{"formula": "gaseous ScCl2(SMe)", "case": "name: dichloro(methanethiolato)scandium", "xc": "ωB97M-V without VV10//ωB97X-D3(BJ)", "dipole moment [D]": 1.92}
{"formula": "trigonal LiNbO3", "case": "chromium incorporated on the lithium sublattice (Cr_Li)", "xc": "DD-RSH-CAM", "nearest-neighbour Cr–O distance, charge state +4 [Å]": 1.94, "Cr dopant offset from the lattice site at q = +4 [Å]": 0.27, "nearest-neighbour Cr–O distance, charge state +2 [Å]": 1.98, "Cr dopant offset from the lattice site at q = +2 [Å]": 0.21, "nearest-neighbour Cr–O distance, charge state +1 [Å]": 1.96, "Cr dopant offset from the lattice site at q = +1 [Å]": 0.23}